Calculated properties

| crystal | method | N-H bond length in the transition state (breaking bond) [Å] | absolute value of the transition-state imaginary frequency, frozen slab [cm-1] | net Bader charge on the adsorbate in the activated complex [e] | E_ZPE(TS) − E_ZPE(IS) [eV] |
|---|---|---|---|---|---|
| *CH3NH → *CH3N + *H over Ru(0001) | rev-vdW-DF2 | 1.35 | 1011 | -0.43 | -0.16 |